{"formula": "AlCl2I* → AlCl2* + I* on Al/Cu-terminated η2-CuAl(001) (axes b < c < a)", "xc": "optB88-vdW//rev-vdW-DF2", "remark": "this method puts whole depositions too far uphill", "surface reaction energy ΔE, each adsorbate in its own cell [eV]": 0.00}
{"formula": "bare Co(0001)", "case": "ordered monolayer of the carboxylic acid C12H25NO2 (R-COOH → RCOO* + ½ H2, R = 11-aminoundecyl), 5.44 molecules per nm², 2 per cell", "xc": "r2SCAN+rVV10 on rev-vdW-DF2 geometries", "remark": "this kind of calculation missed its lab check; such changes were mostly too negative", "work function difference (coated minus uncoated) [eV]": -2.39}
{"formula": "single In adatom at a close-packed step of Au(100)", "xc": "transition-state theory on RPBE with r2SCAN+rVV10's prefactor", "remark": "the same calculation in r2SCAN+rVV10 missed its lab check on barriers", "terrace site-to-site jump frequency per path at 25 °C [s⁻¹]": 2.9e+07, "terrace site-to-site jump frequency per path at 100 °C [s⁻¹]": 2.9e+08, "terrace site-to-site jump frequency per path at 250 °C [s⁻¹]": 4.1e+09, "terrace site-to-site jump frequency per path at 400 °C [s⁻¹]": 1.8e+10}
{"formula": "amorphous In-Ga oxide (In:Ga = 2:1)", "case": "O atom (bonded to 3 In and 1 Ga; 2.97 Å from the defect) at an O vacancy holding one H (charge +1; as H on metal; the missing O was bonded to 2 In and 1 Ga; nearest metals Ga at 1.9 Å, In at 2.1 Å, In at 2.2 Å, In at 3.4 Å and In at 3.6 Å)", "xc": "LAK on r2SCAN geometries", "remark": "such values missed their lab check; a learned potential made the glass", "¹⁷O C_Q [MHz]": -2.98}